Relaxed structures from a DFT study of these cases:
- a 2-atom Zn cluster on bare θ-TaN(0001), ending in Ta
- a single Zn adatom on bare θ-TaN(0001), ending in Ta
- a 3-atom Zn cluster on bare θ-TaN(0001), ending in Ta
- a 4-atom Zn cluster on bare θ-TaN(0001), ending in Ta
- a 5-atom Zn cluster on bare θ-TaN(0001), ending in Ta
- a 6-atom Zn cluster on bare θ-TaN(0001), ending in Ta

They can include metastable forms and reference structures, such as a clean host or a free molecule. Learned potentials proposed many of the starting structures, and made any amorphous part.

A slab (N36Ta48Zn5), relaxed in RPBE with the first 36 atoms held:
89
Lattice="10.1499 0 0 -5.0749 8.79 0 0 0 27.1" pbc="T T F"
Ta 0 0 2
Ta 5.075 0 2
Ta 2.537 1.465 2
Ta 7.612 1.465 2
Ta 0 2.93 2
Ta 5.075 2.93 2
Ta -2.538 4.395 2
Ta 2.537 4.395 2
Ta 0 5.86 2
Ta 5.075 5.86 2
Ta -2.538 7.325 2
Ta 2.537 7.325 2
N 3.383 0 3.44
N 8.458 0 3.44
N 0.846 1.465 3.44
N 5.921 1.465 3.44
N -1.692 2.93 3.44
N 3.383 2.93 3.44
N 0.846 4.395 3.44
N 5.921 4.395 3.44
N -1.692 5.86 3.44
N 3.383 5.86 3.44
N -4.229 7.325 3.44
N 0.846 7.325 3.44
Ta 0 0 4.88
Ta 5.075 0 4.88
Ta 2.537 1.465 4.88
Ta 7.612 1.465 4.88
Ta 0 2.93 4.88
Ta 5.075 2.93 4.88
Ta -2.538 4.395 4.88
Ta 2.537 4.395 4.88
Ta 0 5.86 4.88
Ta 5.075 5.86 4.88
Ta -2.538 7.325 4.88
Ta 2.537 7.325 4.88
N 3.383 0 6.346
N 8.459 -0.001 6.345
N 0.846 1.465 6.346
N 5.92 1.465 6.346
N 3.383 2.931 6.346
N 8.457 2.929 6.345
N 0.846 4.394 6.346
N 5.92 4.396 6.346
N -1.693 5.86 6.347
N 3.384 5.86 6.346
N -4.228 7.326 6.347
N 0.845 7.324 6.345
Ta 5.074 0.002 7.812
Ta 2.538 1.467 7.811
Ta 7.61 1.464 7.812
Ta 0 2.927 7.81
Ta 5.073 2.931 7.812
Ta 2.538 4.394 7.814
Ta 7.609 4.395 7.812
Ta 0 5.859 7.812
Ta 5.076 5.862 7.813
Ta -2.536 7.326 7.815
Ta 2.54 7.326 7.807
Ta -5.074 8.788 7.813
N 8.461 0.002 9.246
N 0.852 1.462 9.244
N 8.445 2.92 9.244
N 0.85 4.386 9.249
N 5.914 4.396 9.249
N 3.39 5.856 9.248
N 0.843 7.326 9.243
N 3.387 0.011 9.254
N 5.909 1.467 9.255
N 3.385 2.931 9.261
N -1.694 5.861 9.251
N -4.224 7.331 9.263
Ta 0.017 0.023 10.745
Ta 5.061 0.009 10.739
Ta 2.557 1.461 10.742
Ta 7.612 1.468 10.736
Ta 0.002 2.891 10.726
Ta 5.075 2.937 10.738
Ta 2.55 4.398 10.738
Ta 7.581 4.383 10.733
Ta -0.007 5.863 10.732
Ta 5.077 5.861 10.743
Ta -2.529 7.34 10.742
Ta 2.522 7.334 10.724
Zn 3.901 7.343 12.944
Zn -1.674 2.998 12.969
Zn 0.665 4.255 13.003
Zn -1.57 5.719 12.988
Zn 1.079 6.924 12.999

A slab (N36Ta48Zn6), relaxed in PBEsol with the first 36 atoms held:
90
Lattice="10.1499 0 0 -5.0749 8.79 0 0 0 27.1" pbc="T T F"
Ta 0 0 2
Ta 5.075 0 2
Ta 2.537 1.465 2
Ta 7.612 1.465 2
Ta 0 2.93 2
Ta 5.075 2.93 2
Ta -2.538 4.395 2
Ta 2.537 4.395 2
Ta 0 5.86 2
Ta 5.075 5.86 2
Ta -2.538 7.325 2
Ta 2.537 7.325 2
N 3.383 0 3.44
N 8.458 0 3.44
N 0.846 1.465 3.44
N 5.921 1.465 3.44
N -1.692 2.93 3.44
N 3.383 2.93 3.44
N 0.846 4.395 3.44
N 5.921 4.395 3.44
N -1.692 5.86 3.44
N 3.383 5.86 3.44
N -4.229 7.325 3.44
N 0.846 7.325 3.44
Ta 0 0 4.88
Ta 5.075 0 4.88
Ta 2.537 1.465 4.88
Ta 7.612 1.465 4.88
Ta 0 2.93 4.88
Ta 5.075 2.93 4.88
Ta -2.538 4.395 4.88
Ta 2.537 4.395 4.88
Ta 0 5.86 4.88
Ta 5.075 5.86 4.88
Ta -2.538 7.325 4.88
Ta 2.537 7.325 4.88
N 3.384 0 6.316
N 0.846 1.466 6.313
N 5.92 1.465 6.317
N -1.692 2.93 6.315
N 3.383 2.931 6.316
N 0.844 4.395 6.317
N 5.92 4.394 6.315
N -1.691 5.86 6.316
N 3.382 5.859 6.316
N -4.228 7.323 6.313
N 0.844 7.324 6.317
N 3.38 8.789 6.314
Ta 10.147 0 7.747
Ta 5.074 0.001 7.758
Ta 2.54 1.468 7.751
Ta 7.61 1.465 7.755
Ta -0.002 2.933 7.752
Ta 5.076 2.928 7.755
Ta -2.536 4.394 7.752
Ta 2.536 4.395 7.757
Ta -0.001 5.858 7.759
Ta 5.076 5.856 7.753
Ta -2.535 7.323 7.754
Ta 2.533 7.322 7.753
N 0.849 1.466 9.147
N 3.388 0.007 9.162
N 5.918 1.468 9.178
N 3.394 2.941 9.161
N 8.45 2.927 9.162
N 0.847 4.404 9.173
N 5.927 4.381 9.157
N -1.689 5.855 9.165
N 3.38 5.851 9.164
N -4.226 7.319 9.153
N 0.835 7.329 9.159
N 3.369 8.786 9.154
Ta 5.057 0.009 10.64
Ta 2.556 1.499 10.603
Ta 7.605 1.465 10.619
Ta 0.02 2.909 10.615
Ta 5.077 2.942 10.632
Ta 2.541 4.421 10.636
Ta 7.601 4.37 10.615
Ta 5.095 5.829 10.61
Ta 0.004 5.887 10.644
Ta -2.521 7.3 10.618
Ta 2.491 7.325 10.608
Ta 5.076 8.784 10.571
Zn -0.748 4.142 12.721
Zn 3.557 8.633 12.75
Zn 3.119 0.017 12.754
Zn 0.779 1.367 12.755
Zn 3.531 6.03 12.752
Zn -4.242 7.358 12.785

A slab (N36Ta48Zn6), relaxed in PBEsol with the first 36 atoms held:
90
Lattice="10.1499 0 0 -5.0749 8.79 0 0 0 27.1" pbc="T T F"
Ta 0 0 2
Ta 5.075 0 2
Ta 2.537 1.465 2
Ta 7.612 1.465 2
Ta 0 2.93 2
Ta 5.075 2.93 2
Ta -2.538 4.395 2
Ta 2.537 4.395 2
Ta 0 5.86 2
Ta 5.075 5.86 2
Ta -2.538 7.325 2
Ta 2.537 7.325 2
N 3.383 0 3.44
N 8.458 0 3.44
N 0.846 1.465 3.44
N 5.921 1.465 3.44
N -1.692 2.93 3.44
N 3.383 2.93 3.44
N 0.846 4.395 3.44
N 5.921 4.395 3.44
N -1.692 5.86 3.44
N 3.383 5.86 3.44
N -4.229 7.325 3.44
N 0.846 7.325 3.44
Ta 0 0 4.88
Ta 5.075 0 4.88
Ta 2.537 1.465 4.88
Ta 7.612 1.465 4.88
Ta 0 2.93 4.88
Ta 5.075 2.93 4.88
Ta -2.538 4.395 4.88
Ta 2.537 4.395 4.88
Ta 0 5.86 4.88
Ta 5.075 5.86 4.88
Ta -2.538 7.325 4.88
Ta 2.537 7.325 4.88
N 3.383 0 6.319
N 8.456 0 6.317
N 0.846 1.465 6.317
N 5.922 1.464 6.317
N 3.382 2.93 6.318
N 8.457 2.929 6.315
N 0.847 4.396 6.318
N 5.921 4.396 6.317
N -1.691 5.862 6.318
N 3.383 5.86 6.319
N -4.229 7.324 6.318
N 0.846 7.325 6.318
Ta 2.538 1.465 7.758
Ta 7.611 1.463 7.754
Ta 0.004 2.929 7.752
Ta 5.074 2.93 7.753
Ta 2.538 4.396 7.761
Ta 7.609 4.398 7.752
Ta 0.002 5.865 7.758
Ta 5.074 5.861 7.758
Ta -2.537 7.326 7.761
Ta 2.536 7.323 7.758
Ta -5.075 8.789 7.753
Ta -0.001 8.788 7.758
N 3.381 0 9.177
N 0.851 1.454 9.162
N 5.912 1.461 9.162
N -1.69 2.934 9.151
N 3.385 2.931 9.169
N 0.852 4.402 9.163
N 5.908 4.394 9.162
N -1.69 5.869 9.163
N 3.384 5.858 9.177
N -4.229 7.328 9.169
N 0.849 7.331 9.168
N 3.384 8.781 9.162
Ta 5.061 0.013 10.63
Ta 2.538 1.453 10.623
Ta 7.62 1.478 10.627
Ta 0.005 2.941 10.599
Ta 5.046 2.903 10.603
Ta -2.531 4.405 10.599
Ta 2.544 4.398 10.642
Ta 0.021 5.897 10.625
Ta 5.064 5.855 10.623
Ta -2.539 7.332 10.642
Ta 2.555 7.32 10.63
Ta 5.066 8.751 10.603
Zn 0.681 1.67 12.74
Zn 6.18 4.355 12.74
Zn 6.975 0.362 12.79
Zn 8.427 2.877 12.841
Zn 0.59 4.359 12.793
Zn -1.595 5.621 12.793

A slab (N36Ta48Zn6), relaxed in PBEsol with the first 36 atoms held:
90
Lattice="10.1499 0 0 -5.0749 8.79 0 0 0 27.1" pbc="T T F"
Ta 0 0 2
Ta 5.075 0 2
Ta 2.537 1.465 2
Ta 7.612 1.465 2
Ta 0 2.93 2
Ta 5.075 2.93 2
Ta -2.538 4.395 2
Ta 2.537 4.395 2
Ta 0 5.86 2
Ta 5.075 5.86 2
Ta -2.538 7.325 2
Ta 2.537 7.325 2
N 3.383 0 3.44
N 8.458 0 3.44
N 0.846 1.465 3.44
N 5.921 1.465 3.44
N -1.692 2.93 3.44
N 3.383 2.93 3.44
N 0.846 4.395 3.44
N 5.921 4.395 3.44
N -1.692 5.86 3.44
N 3.383 5.86 3.44
N -4.229 7.325 3.44
N 0.846 7.325 3.44
Ta 0 0 4.88
Ta 5.075 0 4.88
Ta 2.537 1.465 4.88
Ta 7.612 1.465 4.88
Ta 0 2.93 4.88
Ta 5.075 2.93 4.88
Ta -2.538 4.395 4.88
Ta 2.537 4.395 4.88
Ta 0 5.86 4.88
Ta 5.075 5.86 4.88
Ta -2.538 7.325 4.88
Ta 2.537 7.325 4.88
N 3.383 0.003 6.316
N 0.845 1.465 6.319
N 5.922 1.464 6.316
N -1.692 2.929 6.319
N 3.383 2.932 6.319
N 0.846 4.395 6.321
N 5.923 4.396 6.316
N -1.69 5.861 6.319
N 3.381 5.86 6.321
N 0.847 7.323 6.321
N 5.919 7.326 6.316
N 3.382 8.787 6.322
Ta 5.074 0.001 7.752
Ta 2.538 1.467 7.756
Ta 7.61 1.462 7.758
Ta 0 2.931 7.756
Ta 5.078 2.931 7.75
Ta -2.536 4.396 7.756
Ta 2.537 4.395 7.762
Ta 0 5.86 7.762
Ta 5.075 5.86 7.752
Ta -2.538 7.328 7.75
Ta 2.537 7.324 7.767
Ta 5.073 8.787 7.758
N 3.379 0.007 9.162
N 0.852 1.465 9.158
N 5.912 1.469 9.161
N -1.695 2.936 9.158
N 3.399 2.933 9.167
N 0.846 4.396 9.171
N 5.929 4.395 9.162
N -1.697 5.875 9.167
N 3.387 5.851 9.176
N -4.221 7.32 9.161
N 0.836 7.324 9.176
N 3.381 8.786 9.176
Ta 5.058 0.002 10.594
Ta 2.556 1.472 10.628
Ta 7.585 1.475 10.615
Ta -0.01 2.913 10.617
Ta 5.082 2.947 10.611
Ta -2.541 4.415 10.628
Ta 2.559 4.385 10.638
Ta 5.085 5.846 10.595
Ta -0.019 5.874 10.638
Ta -2.527 7.339 10.611
Ta -5.053 8.772 10.615
Ta 2.514 7.286 10.665
Zn 0.736 4.204 12.739
Zn 6.825 0.078 12.774
Zn 0.698 1.414 12.788
Zn 8.487 2.777 12.788
Zn 4.267 7.415 12.774
Zn 8.851 0.682 14.037

A slab (N36Ta48Zn6, net moment 4 μB), relaxed in r2SCAN+rVV10 with the first 36 atoms held:
90
Lattice="10.1499 0 0 -5.0749 8.79 0 0 0 27.1" pbc="T T F"
Ta 0 0 2
Ta 5.075 0 2
Ta 2.537 1.465 2
Ta 7.612 1.465 2
Ta 0 2.93 2
Ta 5.075 2.93 2
Ta -2.538 4.395 2
Ta 2.537 4.395 2
Ta 0 5.86 2
Ta 5.075 5.86 2
Ta -2.538 7.325 2
Ta 2.537 7.325 2
N 3.383 0 3.44
N 8.458 0 3.44
N 0.846 1.465 3.44
N 5.921 1.465 3.44
N -1.692 2.93 3.44
N 3.383 2.93 3.44
N 0.846 4.395 3.44
N 5.921 4.395 3.44
N -1.692 5.86 3.44
N 3.383 5.86 3.44
N -4.229 7.325 3.44
N 0.846 7.325 3.44
Ta 0 0 4.88
Ta 5.075 0 4.88
Ta 2.537 1.465 4.88
Ta 7.612 1.465 4.88
Ta 0 2.93 4.88
Ta 5.075 2.93 4.88
Ta -2.538 4.395 4.88
Ta 2.537 4.395 4.88
Ta 0 5.86 4.88
Ta 5.075 5.86 4.88
Ta -2.538 7.325 4.88
Ta 2.537 7.325 4.88
N 3.383 0 6.325
N 8.456 0.001 6.323
N 0.846 1.466 6.323
N 5.922 1.464 6.323
N -1.692 2.929 6.322
N 3.383 2.93 6.324
N 0.846 4.396 6.324
N 5.921 4.396 6.323
N -1.691 5.861 6.324
N 3.383 5.86 6.325
N -4.229 7.325 6.324
N 0.845 7.324 6.324
Ta -0.001 0 7.765
Ta 2.538 1.465 7.769
Ta 7.611 1.464 7.766
Ta 0.003 2.929 7.765
Ta 5.075 2.929 7.765
Ta 2.538 4.396 7.772
Ta 7.609 4.397 7.765
Ta 0.002 5.864 7.771
Ta 5.074 5.86 7.769
Ta -2.537 7.325 7.772
Ta 2.536 7.323 7.769
Ta -0.001 8.788 7.769
N 3.38 0 9.192
N 0.851 1.454 9.18
N 5.912 1.46 9.179
N -1.689 2.934 9.171
N 3.386 2.931 9.185
N 0.854 4.402 9.182
N 5.909 4.394 9.18
N -1.69 5.87 9.182
N 3.384 5.857 9.192
N -4.23 7.328 9.185
N 0.849 7.331 9.184
N 3.382 8.78 9.179
Ta 2.539 1.452 10.65
Ta 0.005 2.942 10.631
Ta 5.045 2.903 10.631
Ta -2.53 4.406 10.631
Ta 5.062 5.855 10.65
Ta 5.066 8.751 10.631
Ta 5.06 0.013 10.658
Ta 7.619 1.477 10.659
Ta 2.546 4.398 10.67
Ta 0.022 5.898 10.657
Ta -2.54 7.335 10.67
Ta 2.555 7.319 10.658
Zn 6.976 0.364 12.822
Zn 0.679 1.673 12.775
Zn 0.587 4.359 12.829
Zn 6.184 4.355 12.775
Zn -1.594 5.618 12.829
Zn 8.426 2.875 12.878

A slab (N36Ta48Zn6), relaxed in RPBE with the first 36 atoms held:
90
Lattice="10.1499 0 0 -5.0749 8.79 0 0 0 27.1" pbc="T T F"
Ta 0 0 2
Ta 5.075 0 2
Ta 2.537 1.465 2
Ta 7.612 1.465 2
Ta 0 2.93 2
Ta 5.075 2.93 2
Ta -2.538 4.395 2
Ta 2.537 4.395 2
Ta 0 5.86 2
Ta 5.075 5.86 2
Ta -2.538 7.325 2
Ta 2.537 7.325 2
N 3.383 0 3.44
N 8.458 0 3.44
N 0.846 1.465 3.44
N 5.921 1.465 3.44
N -1.692 2.93 3.44
N 3.383 2.93 3.44
N 0.846 4.395 3.44
N 5.921 4.395 3.44
N -1.692 5.86 3.44
N 3.383 5.86 3.44
N -4.229 7.325 3.44
N 0.846 7.325 3.44
Ta 0 0 4.88
Ta 5.075 0 4.88
Ta 2.537 1.465 4.88
Ta 7.612 1.465 4.88
Ta 0 2.93 4.88
Ta 5.075 2.93 4.88
Ta -2.538 4.395 4.88
Ta 2.537 4.395 4.88
Ta 0 5.86 4.88
Ta 5.075 5.86 4.88
Ta -2.538 7.325 4.88
Ta 2.537 7.325 4.88
N 3.383 0 6.347
N 8.456 0.001 6.345
N 0.846 1.466 6.345
N 5.922 1.464 6.345
N -1.692 2.93 6.346
N 3.382 2.93 6.345
N 0.846 4.396 6.347
N 5.921 4.396 6.345
N -1.692 5.861 6.347
N 3.383 5.86 6.347
N -4.229 7.324 6.345
N 0.845 7.325 6.346
Ta -0.001 0 7.807
Ta 2.538 1.465 7.811
Ta 7.612 1.464 7.812
Ta 0.002 2.929 7.812
Ta 5.075 2.93 7.807
Ta 2.537 4.396 7.815
Ta 7.61 4.397 7.812
Ta 0.001 5.863 7.815
Ta 5.074 5.861 7.811
Ta -2.537 7.325 7.815
Ta 2.536 7.324 7.812
Ta -0.001 8.788 7.812
N 0.85 1.458 9.247
N 5.914 1.46 9.247
N -1.69 2.933 9.248
N 5.912 4.395 9.247
N 3.382 8.782 9.247
N 3.383 0 9.259
N 3.387 2.931 9.25
N 0.852 4.399 9.252
N -1.691 5.867 9.252
N 3.384 5.86 9.259
N -4.23 7.329 9.251
N 0.847 7.328 9.253
Ta 5.062 0.012 10.741
Ta 2.54 1.455 10.73
Ta 0.007 2.938 10.733
Ta 5.05 2.907 10.711
Ta -2.535 4.406 10.733
Ta 0.018 5.892 10.742
Ta 5.065 5.858 10.73
Ta 2.554 7.32 10.741
Ta 5.067 8.757 10.711
Ta 7.615 1.469 10.755
Ta 2.548 4.399 10.752
Ta -2.539 7.336 10.752
Zn 6.978 0.368 13.021
Zn 0.727 1.637 12.954
Zn 0.649 4.389 13.009
Zn 6.128 4.378 12.954
Zn -1.599 5.687 13.009
Zn 8.42 2.864 13.077

A slab (N36Ta48Zn6, net moment 4 μB), relaxed in r2SCAN+rVV10 with the first 36 atoms held:
90
Lattice="10.1499 0 0 -5.0749 8.79 0 0 0 27.1" pbc="T T F"
Ta 0 0 2
Ta 5.075 0 2
Ta 2.537 1.465 2
Ta 7.612 1.465 2
Ta 0 2.93 2
Ta 5.075 2.93 2
Ta -2.538 4.395 2
Ta 2.537 4.395 2
Ta 0 5.86 2
Ta 5.075 5.86 2
Ta -2.538 7.325 2
Ta 2.537 7.325 2
N 3.383 0 3.44
N 8.458 0 3.44
N 0.846 1.465 3.44
N 5.921 1.465 3.44
N -1.692 2.93 3.44
N 3.383 2.93 3.44
N 0.846 4.395 3.44
N 5.921 4.395 3.44
N -1.692 5.86 3.44
N 3.383 5.86 3.44
N -4.229 7.325 3.44
N 0.846 7.325 3.44
Ta 0 0 4.88
Ta 5.075 0 4.88
Ta 2.537 1.465 4.88
Ta 7.612 1.465 4.88
Ta 0 2.93 4.88
Ta 5.075 2.93 4.88
Ta -2.538 4.395 4.88
Ta 2.537 4.395 4.88
Ta 0 5.86 4.88
Ta 5.075 5.86 4.88
Ta -2.538 7.325 4.88
Ta 2.537 7.325 4.88
N 3.383 0.002 6.322
N 0.845 1.465 6.324
N 5.922 1.464 6.322
N -1.691 2.929 6.324
N 3.383 2.932 6.324
N 0.845 4.395 6.326
N 5.923 4.396 6.322
N -1.69 5.861 6.324
N 3.381 5.86 6.326
N -4.231 7.326 6.322
N 0.847 7.323 6.326
N 3.382 8.788 6.327
Ta 5.074 0.001 7.763
Ta 2.537 1.467 7.768
Ta 7.61 1.462 7.77
Ta 0 2.931 7.769
Ta 5.077 2.931 7.762
Ta -2.535 4.396 7.768
Ta 2.537 4.395 7.773
Ta 0 5.86 7.773
Ta 5.075 5.86 7.763
Ta -2.538 7.328 7.762
Ta 2.536 7.324 7.779
Ta 5.073 8.787 7.77
N 3.377 0.006 9.178
N 0.852 1.465 9.176
N 5.912 1.468 9.177
N -1.695 2.936 9.176
N 3.398 2.933 9.184
N 0.846 4.397 9.189
N 5.929 4.393 9.178
N -1.697 5.875 9.184
N 3.387 5.851 9.192
N -4.223 7.319 9.177
N 0.836 7.324 9.192
N 3.381 8.786 9.192
Ta 5.056 0.001 10.623
Ta 7.584 1.474 10.643
Ta -0.01 2.913 10.645
Ta 5.082 2.945 10.639
Ta 5.085 5.845 10.623
Ta -2.528 7.339 10.639
Ta -5.053 8.771 10.643
Ta 2.558 1.473 10.656
Ta -2.541 4.417 10.656
Ta 2.561 4.385 10.665
Ta -0.02 5.875 10.665
Ta 2.515 7.286 10.694
Zn 6.819 0.08 12.805
Zn 0.694 1.413 12.822
Zn 8.489 2.773 12.822
Zn 0.734 4.202 12.77
Zn 4.272 7.411 12.805
Zn 8.848 0.675 14.066

A slab (N36Ta48Zn6), relaxed in RPBE with the first 36 atoms held:
90
Lattice="10.1499 0 0 -5.0749 8.79 0 0 0 27.1" pbc="T T F"
Ta 0 0 2
Ta 5.075 0 2
Ta 2.537 1.465 2
Ta 7.612 1.465 2
Ta 0 2.93 2
Ta 5.075 2.93 2
Ta -2.538 4.395 2
Ta 2.537 4.395 2
Ta 0 5.86 2
Ta 5.075 5.86 2
Ta -2.538 7.325 2
Ta 2.537 7.325 2
N 3.383 0 3.44
N 8.458 0 3.44
N 0.846 1.465 3.44
N 5.921 1.465 3.44
N -1.692 2.93 3.44
N 3.383 2.93 3.44
N 0.846 4.395 3.44
N 5.921 4.395 3.44
N -1.692 5.86 3.44
N 3.383 5.86 3.44
N -4.229 7.325 3.44
N 0.846 7.325 3.44
Ta 0 0 4.88
Ta 5.075 0 4.88
Ta 2.537 1.465 4.88
Ta 7.612 1.465 4.88
Ta 0 2.93 4.88
Ta 5.075 2.93 4.88
Ta -2.538 4.395 4.88
Ta 2.537 4.395 4.88
Ta 0 5.86 4.88
Ta 5.075 5.86 4.88
Ta -2.538 7.325 4.88
Ta 2.537 7.325 4.88
N 3.383 0.002 6.345
N 0.845 1.465 6.347
N 5.922 1.464 6.344
N -1.691 2.929 6.347
N 3.383 2.931 6.347
N 0.845 4.394 6.349
N 5.922 4.396 6.345
N -1.691 5.861 6.347
N 3.381 5.86 6.349
N -4.231 7.326 6.344
N 0.847 7.323 6.349
N 3.382 8.788 6.349
Ta 5.075 0 7.806
Ta 2.537 1.467 7.811
Ta 7.611 1.462 7.813
Ta 0 2.93 7.815
Ta 5.077 2.931 7.805
Ta -2.536 4.395 7.811
Ta 2.536 4.395 7.817
Ta 0 5.859 7.817
Ta 5.075 5.861 7.806
Ta -2.538 7.328 7.805
Ta 2.537 7.324 7.823
Ta 5.073 8.788 7.813
N 3.38 0.006 9.246
N 0.85 1.466 9.246
N 5.915 1.469 9.245
N -1.694 2.934 9.246
N 5.928 4.395 9.246
N -4.223 7.322 9.245
N 3.397 2.932 9.252
N 0.844 4.392 9.258
N -1.697 5.873 9.252
N 3.383 5.852 9.261
N 0.839 7.321 9.261
N 3.38 8.785 9.258
Ta 5.06 0 10.705
Ta 2.557 1.472 10.74
Ta 7.589 1.474 10.73
Ta 5.081 2.944 10.723
Ta -2.542 4.415 10.74
Ta 2.557 4.385 10.748
Ta 5.082 5.848 10.705
Ta -0.019 5.872 10.748
Ta -2.529 7.337 10.723
Ta -5.056 8.775 10.73
Ta -0.009 2.915 10.75
Ta 2.519 7.293 10.789
Zn 6.773 0.12 12.99
Zn 0.723 1.371 13.015
Zn 8.438 2.777 13.015
Zn 0.76 4.247 12.957
Zn 4.33 7.392 12.99
Zn 8.838 0.659 14.416
